- Mo$_{0.25}$W$_{0.75}$Se$_{2}$/PtSTe vdW heterojunction: r²SCAN+rVV10 with HSE06 band edges (remark: this method failed a lab check: barrier for holes) VBO (PtSTe relative to Mo$_{0.25}$W$_{0.75}$Se$_{2}$) 0.319 eV
- Ir$_{2}$Si/AlGaN$_{2}$(10$\bar{1}$0) stack: DFT (r2SCAN) interface energy per unit area 1.40 J/m^2
- WTeS/MoSTe vdW heterojunction: r²SCAN+rVV10 with HSE06 band edges (remark: this method failed a lab check: barrier for holes) VBO (MoSTe relative to WTeS) 1.191 eV
- Zn$_{0.5}$Cd$_{0.5}$S$_{0.8125}$Te$_{0.1875}$/GaAs$_{0.1875}$P$_{0.375}$Sb$_{0.4375}$, pseudomorphic on Ge(110): HSE06+SOC VBO (Zn$_{0.5}$Cd$_{0.5}$S$_{0.8125}$Te$_{0.1875}$ relative to GaAs$_{0.1875}$P$_{0.375}$Sb$_{0.4375}$) -1.308 eV, theoretical E$_{g}$(Zn$_{0.5}$Cd$_{0.5}$S$_{0.8125}$Te$_{0.1875}$) 1.964 eV, theoretical E$_{g}$(GaAs$_{0.1875}$P$_{0.375}$Sb$_{0.4375}$) 1.071 eV
- Mo-terminated Mo$_{3}$Si(001) (A15 type) with an AgMg(110) overlayer: r²SCAN+rVV10 ideal work of separation (W$_{sep}$) 2.58 J/m^2, work of adhesion (capped at twice the metal surface energy) 2.18 J/m^2, contact angle (CA) 0 °, interface spacing 1.43 angstrom
- Fd$\bar{3}$m NdMg$_{2}$(100) on a Pbam PbZrO$_{3}$(001) substrate: r²SCAN+rVV10 (remark: this method failed a lab check: work of separation) separation work 2.07 J/m^2
- Pnma Ni2Si(001) on P42/ncm AuI(001): r²SCAN+rVV10 minimum atom–atom distance between film and substrate 2.56 angstrom, interface dipole 0.47 eV
- S_C substitutional impurity at the interface between TiC(111) and 4H-SiC(0001), 3.05×10¹⁴ per cm²: hybrid DFT (HSE06) (remark: a lone dopant may differ; an idealized interface; the same calculation in r2SCAN failed its lab check on Si and Ge) substitutional site energy on the C site in the interior of 4H-SiC, relative to the main interface site 3.28 eV, energy difference with respect to the main interface site for an impurity on an C lattice site in the fourth atomic plane of the 4H polytype of SiC 3.36 eV, E$_{rel}$ (C site, TiC atomic layer 2, main interface site = 0) 0.00 eV, relative energy (C site in bulk-like TiC vs. main interface site) -0.18 eV
- Rh on AlGaN2(000-1): r²SCAN with HSE06 band edges (remark: this method failed its lab check) n-SBH 2.45 eV, p-SBH 1.74 eV
- Pm$\bar{3}$m Ni$_{3}$Si(100) on a P4/nmm Bi$_{2}$OS$_{2}$(001) substrate: r²SCAN+rVV10 (remark: this method failed a lab check: work of separation) separation work 3.21 J/m^2
- Ti$_{3}$Sb/ZnO(10$\bar{1}$0) stack: r²SCAN with HSE06 band edges (remark: this method failed its lab check) n-SBH -0.43 eV, p-SBH 2.93 eV
- I41/amd Sn(100) on P63mc InN(11-20): r²SCAN+rVV10 (remark: this method failed a lab check: work of separation) separation work 1.60 J/m^2
- LiNbO$_{3}$(11$\bar{2}$0) (lithium niobate type) with an Ag(111) overlayer: r²SCAN+rVV10 with HSE06 band edges n-SBH 0.83 eV
- P$\bar{3}$c1 Mg$_{4}$Nb$_{2}$O$_{9}$(0001)/P6$_{3}$/mmc MoSe$_{2}$(0001): r²SCAN+rVV10 with HSE06 band edges VBO (Mg$_{4}$Nb$_{2}$O$_{9}$ relative to MoSe$_{2}$) -0.69 eV, CBO (Mg$_{4}$Nb$_{2}$O$_{9}$ relative to MoSe$_{2}$) 3.16 eV
- ZrPt$_{3}$/O-terminated diamond(001) stack: DFT (r2SCAN) interface energy per unit area -2.46 J/m^2
- Pbcn V$_{2}$C(010) on a P6$_{3}$/mmc BN(0001) substrate: r²SCAN+rVV10 (remark: this method failed a lab check: work of separation) separation work 1.05 J/m^2
- Cmcm TaB(111)/R$\bar{3}$c LaAlO$_{3}$(10$\bar{1}$4) interface: r²SCAN+rVV10 with HSE06 band edges (remark: this method failed a lab check: a barrier's change between two metals on one substrate) n-SBH 1.23 eV, p-SBH 4.01 eV
- Pnma Co2Si(001) on P63/mmc V2AlC(0001): r²SCAN+rVV10 separation work 5.26 J/m^2, minimum atom–atom distance between film and substrate 2.26 angstrom, contact potential difference -0.18 eV
- TiPt$_{8}$/ZnO(10$\bar{1}$0) stack: DFT (r2SCAN) interface energy per unit area 0.65 J/m^2
- ZrBi/4H-SiC(000$\bar{1}$) stack: DFT (r2SCAN) interface energy per unit area 1.48 J/m^2
- MgIr2 on 6H-SiC(000-1): DFT (r2SCAN) interface energy per unit area 0.88 J/m^2
- P4/mmm TiAl(110) on P63/mmc Hf2S(0001): r²SCAN+rVV10 separation work 3.58 J/m^2, minimum atom–atom distance between film and substrate 2.80 angstrom, contact potential difference -0.30 eV
- R$\bar{3}$ MgTiO$_{3}$(10$\bar{1}$4) on a R$\bar{3}$c NdAlO$_{3}$(11$\bar{2}$0) substrate: r²SCAN+rVV10 separation work 1.83 J/m^2, minimum atom–atom distance between film and substrate 1.84 angstrom, interface dipole -0.41 eV
- Hf3Os on amorphous Al2O3: DFT (r2SCAN) (remark: a learned potential made the glass; this method failed a lab check: effective work function on HfO₂) effective metal work function 3.501 eV